DFT-r2SCAN gives ZnS (space group P3m1) a rms displacement along one axis at 0 K (Zn) of 0.047 Å and a rms displacement along one axis at 0 K (S) of 0.049 Å. r2SCAN+rVV10 gives ordered CaTe0.5Se0.5 (space group R-3m, no. 166) a rms displacement along one axis at 0 K (Ca) of 0.053 Å, a rms displacement along one axis at 0 K (Te) of 0.039 Å and a rms displacement along one axis at 0 K (Se) of 0.044 Å. DFT-r2SCAN predicts that ordered Sc1.5Al0.5N (space group P63/mmc, no. 194) has a rms displacement along one axis at 0 K (Sc) of 0.039 Å, a rms displacement along one axis at 0 K (Al) of 0.064 Å and a rms displacement along one axis at 0 K (N) of 0.052 Å. r2SCAN+U gives Ba4Fe2WMoO12 (space group C2) a rms displacement along one axis at 0 K (Ba) of 0.036 Å, a rms displacement along one axis at 0 K (Fe) of 0.041 Å, a rms displacement along one axis at 0 K (W) of 0.026 Å, a rms displacement along one axis at 0 K (Mo) of 0.031 Å and a rms displacement along one axis at 0 K (O) of 0.059 Å.